* Lu₂ZrO₅ (Cmcm, #63), Cuᵢ center: r2SCAN binding energy of one added Cu atom -3.13 eV, volume that one added Cu atom takes up 4.4 Å³, change of the cell's net moment with one Cu atom added 1 μB
* Sc₄In₂O₉ (P3̄c1, #165), Cuᵢ center: r2SCAN (remark: may include the filling of a band, with the framework broken) binding energy of one added Cu atom -4.48 eV
* MgMo₂O₇ (P2₁/c, #14), Cuᵢ center: r2SCAN binding energy of one added Cu atom -1.71 eV, volume that one added Cu atom takes up 1.4 Å³, change of the cell's net moment with one Cu atom added 1 μB
* Ni8Pd3As4 (Fm-3m), interstitial Cu: r2SCAN (remark: with the framework broken) binding energy of one added Cu atom -2.14 eV
* CdO (Fm-3m), interstitial Cu: r2SCAN binding energy of one added Cu atom -2.66 eV, volume that one added Cu atom takes up 21.4 Å³, change of the cell's net moment with one Cu atom added 0.00 μB
* NiSi64 (R-3m), interstitial Cu: r2SCAN (remark: may include the filling of a band) binding energy of one added Cu atom -1.45 eV
* MgB7 (Imma), interstitial Cu: r2SCAN (remark: may include the filling of a band) binding energy of one added Cu atom -2.87 eV
* Mg₃CdSe₄ (P4̄3m, #215), Cuᵢ center: r2SCAN+rVV10 (remark: may include the filling of a band) binding energy of one added Cu atom -2.34 eV
* Hf₄AuC₂N (R3̄m, #166), Cuᵢ center: r2SCAN binding energy of one added Cu atom -0.84 eV, volume that one added Cu atom takes up 11.1 Å³, change of the cell's net moment with one Cu atom added 0.00 μB
* TaNbC (P3m1, #156), Cuᵢ center: r2SCAN binding energy of one added Cu atom -3.60 eV, volume that one added Cu atom takes up 15.0 Å³, change of the cell's net moment with one Cu atom added 0.00 μB
* orthorhombic MgSiN₂ (Pna2₁, #33), Cuᵢ center: r2SCAN binding energy of one added Cu atom -6.43 eV, volume that one added Cu atom takes up 15.2 Å³, change of the cell's net moment with one Cu atom added 1 μB
* Ra₂TmInSe₅ (Cmc2₁, #36), Cuᵢ center: r2SCAN+rVV10 (remark: 4f moments left out) binding energy of one added Cu atom -1.32 eV, volume that one added Cu atom takes up 16.1 Å³, change of the cell's net moment with one Cu atom added 0.00 μB
* MgSiO₃ ilmenite, Cuᵢ center: r2SCAN (remark: may include the filling of a band) binding energy of one added Cu atom -8.16 eV
* ScAl₃N₄ (Cm, #8), Cuᵢ center: r2SCAN (remark: with the framework broken) binding energy of one added Cu atom -5.16 eV
* TiW3 (Fm-3m), interstitial Cu: r2SCAN (remark: with the framework broken) binding energy of one added Cu atom -6.27 eV
* Ruddlesden–Popper Sr₄Ti₃O₁₀, Cuᵢ center: r2SCAN (remark: may include the filling of a band) binding energy of one added Cu atom -3.64 eV